monolayer ZrSSe on monolayer PtSe2, S-Zr-Se from the bottom, in AbC AbC stacking (stacking notation starts at the bottom, capitals mark anions, common in-plane lattice imposed on the layers) was studied in optB86b-vdW (remark: not checked against measurements), where its electrostatic potential jump from the vacuum below to the vacuum above equals -9.5 mV, its interlayer shear mode (SM) frequency for rigid layers equals 18.8 cm⁻¹ and its layer-breathing mode (LBM) frequency for rigid layers equals 31.2 cm⁻¹.
the arsenic dangling bond with two Ga and one In back-bond neighbors near the interface between Al2O3 and In0.5Ga0.5As(110) (1.0 Å into the In0.5Ga0.5As from interface 1, the upper (110) face of In0.5Ga0.5As against Al2O3, total charge 0, reaction: As• + NH3 → As-NH2 + H) was studied in RPBE (remark: one path at one site in one model; the released atom ends up bonded, not free; an end point may not be fully relaxed; not checked against measurements), where its relative energy of the final state (zero: separated neutral dangling bond and NH3 gas molecule) equals 2.16 eV.
Within r2SCAN+rVV10, beryllium substituting for gallium at the 180-degree domain wall on (21-30) in wurtzite GaN (IDB*, kink density 1 per 2.5 cells, wall displacement via kink migration, charge -1, wall coverage one defect per 87 Å²) is found to have a shortest bond length of Be at its most favourable position at the domain wall of 1.79 Å, a Bader charge on Be at the lowest-energy domain-wall site of 1.73 e, a shortest bond length of Be in the energetically favored domain of 1.82 Å and a Bader charge on Be in the energetically favored domain of 1.73 e.
Within r2SCAN meta-GGA, a Zn atom (bonded to 4 O; 3.41 Å from the defect) at an O vacancy with one H 3.4 Å away (charge -1; as H on metal; the missing O was bonded to 3 In and 1 Zn; the metals nearest to the vacant site are In at 1.7 Å, In at 2.0 Å, In at 2.4 Å, In at 2.5 Å and Zn at 3.7 Å) in a-In-Zn-O (cation ratio In:Zn = 5:1) (remark: not checked against measurements; a learned potential made the glass; the structure isn't a minimum in HSE06; it may ionize in a larger cell; metals trap two of the electrons, and in HSE06 such forms are almost never as stable as charge +1; without the cell's charged background, about 0.2 eV higher per unit of positive charge; with the core hole its sign may differ) is found to have an initial-state contribution to the Zn 1s binding energy shift from the average over Zn atoms in the defect-free film of 0.12 eV and a change in the atom's initial-state Zn 1s binding energy on introducing the defect of -0.13 eV.
Within r2SCAN meta-GGA, interstitial O paired with Ru substituting for Cu in CuAl2 (I4/mcm, tetragonal) (θ phase, supercell of 96 sites, pair separation 3.82 Å, 1 common host neighbour, O coordinated by 4 Al) is found to have a closest O-Al contact of 1.91 Å.
the reaction [Pd(C2H3O2)(H2O)3]⁺ + C2H3O2⁻ ⇌ [Pd(C2H3O2)2(H2O)2] + H2O in water (ligand, in any protonation state: acetate) was studied in PBE0-D3(BJ)/SMD//B3LYP-D4 with no outer waters (remark: the same calculation in ωB97M-V/SMD missed its lab check; the method's mean absolute error on like measurements is 10.0 log units), where its binding constant expressed as log10 K at 25 °C equals 11.4.
Within HSE06 (relaxed in HSE06), O_i in low-density a-InGaZnO4 (ρ = 5.53 g/cm³) (per-site values, averaged) (remark: a learned potential made the glass; not checked against measurements; it may sooner change its charge at some sites; a lower hop is often missed) is found to have a lowest single-hop barrier (charge -2, the spare oxide ion moves on) of 0.99 eV.
Ca at the Σ3 (112)[1-10] symmetric tilt grain boundary in bcc Mo (one solute atom per 0.73 nm²) was studied in r2SCAN meta-GGA (remark: only its sign was checked against measurements), where its Δ(2γ_int) per solute atom in the Rice-Wang model, solute in the as-cleaved position (negative = embrittling) equals -3.53 eV and its change in the Griffith work of interfacial separation due to the solute (solute left at the site where cleavage finds it) equals -0.78 J/m^2.
An ordered monolayer of the carboxylic acid C7H6O2 (R-COOH → RCOO* + ½ H2, R = phenyl) on bare Al(111) surface (Γ = 4.84 molecules nm⁻², 2/cell) was studied in rev-vdW-DF2 (remark: not checked against measurements), where its work function of the unfunctionalized surface equals 4.24 eV.
Ag diffusion along the Σ17 (410)[001] symmetric tilt grain boundary in fcc Cu was studied in RPBE (remark: the same calculation in r2SCAN missed its lab check), where its energy of substitutional Ag relative to the lowest-energy Ag configuration there equals 0.00 eV, its energy of substitutional Ag paired with an Cu-site vacancy, relative to the lowest-energy Ag state there equals 0.38 eV and its E(Ag interstitial or interstitialcy) − E(most stable Ag state there) equals 0.30 eV.
Within RPBE//rev-vdW-DF2, the fragmentation of surface-bound Al(CH3)3 into Al(CH3)2 and CH3 adsorbates on Al-terminated Al3Ta(110) after preadsorption of 7.2 × 10¹⁴ Br atoms/cm² (surface cell area 1.4 nm²) (remark: the layer has a lower arrangement that the search missed; the surface itself rearranges; counts from the reactant's rearranged layer; may include a further rebuilding of the surface; any barrier to entering the layer is left out) is found to have a transition-state energy relative to the gas-phase reactant of 0.83 eV.
Within HISS, a titanium-for-zirconium substitution in monoclinic ZrO2 (total magnetization (μB): 2 for q = +2, 1 for q = +1) (remark: the same atoms are lower as another defect; such values missed their lab check) is found to have a ħω_eff, charge state q = +2, along the +2/+1 configuration coordinate of 35 meV, a structural relaxation energy of the q = +1 state from the atomic positions of the q = +2 state of 1.44 eV, a S (q = +1, from the q = +2 geometry) of 35, a ħω_eff, charge state q = +1, along the +2/+1 configuration coordinate of 37 meV and a free-to-bound emission linewidth at 0 K (electron capture in charge state +2) of 0.59 eV.
Within HISS, zirconium substituting for aluminum near the interface of amorphous ZrO2 on amorphous Al2O3 (0.8 Å deep in the a-Al2O3 layer measured from interface 1, bonded to 5 O) (remark: one site in one model; includes a wider rearrangement of the stack; not converged with the cell's size; the same calculation in HSE06 missed its lab check) is found to have a trap energy E_T − E_V for the +1/0 transition, with respect to the a-ZrO2 valence band of 4.84 eV and a trap energy E_T − E_V for the 0/-1 transition, with respect to the a-ZrO2 valence band of 5.21 eV.
Within r2SCAN molecular dynamics, one impact of a neutral 5 eV H atom on initially adsorbate-free p(2×2) asymmetric-dimer Si(100) slab with Cl added at an areal density of 10.2 nm⁻² (normal incidence at 0 K, aimed 0.1 Å off the highest Si, the path missing an Cl 1.0 Å above the top by 1.85 Å and a top-level Si by 0.10 Å) (remark: one trajectory, not a mean) is found to have a final kinetic energy of the remaining atoms after 80 fs of 0.23 eV, a net potential energy gained by the end of the 80 fs simulation of 0.26 eV and a cumulative energy removed by heat-bath damping at the end of the run (t = 80 fs) of 0.00 eV.
Within r2SCAN+rVV10, GeO2 in the amorphous state (over an ensemble of 5 cells of 108 atoms) (remark: a learned potential made the glass) is found to have a density of 3.62 g/cm³.
Within rev-vdW-DF2, the band of the Si-O stretch of OH bonded to Si (mixed with the motion of the slab's own bonds; the higher in wavenumber of 2 such; one mode per cell) at the reacting site after the step O-HfCl3* + iPrOH → O-HfCl2(OiPr)* + HCl (earlier: HfCl4 binds at O-H and loses Cl as HCl) on α-cristobalite SiO2(101) with a single-silanol density of 4.9 nm⁻² (cell area 1.6 nm²) (remark: the product may have lower forms) is found to have a mean length of the bonds involved in the stretch of 1.627 Å.